Simulation summary

4H-SiC, complex formed by carbon-site oxygen and a carbon-site vacancy, C_h–C_k site pair, M(q = +1) = 1 μ_B, M(q = 0) = 0 μ_B by DFT (r2SCAN) (remark: such energies were too low in their lab check) → photon energy of vertical emission on electron capture at charge +1, if radiative 0.78 eV, E_abs for electron photoemission to the conduction band from q = 0 (vertical) 1.74 eV, photon energy of vertical emission on hole capture at charge 0, if radiative 0.87 eV, vertical photoionisation energy for hole release from charge state +1 1.83 eV
HfZrO4 (space group #7), complex formed by oxygen-site carbon and a hydrogen interstitial, 2Hf+1Zr-coordinated O site (mean 2.11 Å), net spin polarization 1 μB in the +2 charge state and 0 μB in the +1 charge state, +1 state taken in its metastable configuration by HISS (remark: it has rearranged away from the named sites; one charge is never the lowest (negative U); the host also self-traps holes; such values missed their lab check) → photon energy of vertical emission on hole capture at charge +1, if radiative 1.78 eV, vertical photoionisation energy for hole release from charge state +2 4.13 eV
wurtzite AlN, complex formed by aluminum-site gallium and a nitrogen-site vacancy, spin magnetic moments of 1 and 0 μB in charge states 0 and -1, respectively, metastable in charge state 0 by DFT (r2SCAN) (remark: a lower electronic state was found; such energies were too low in their lab check) → photon energy of vertical emission on electron capture at charge 0, if radiative 0.21 eV, E_abs for electron photoemission to the conduction band from q = -1 (vertical) 1.75 eV, photon energy of vertical emission on hole capture at charge -1, if radiative 3.15 eV, vertical photoionisation energy for hole release from charge state 0 4.70 eV